* RbNaCu2O4 (Pmmn): r²SCAN+rVV10 volume 15.4 Å³/atom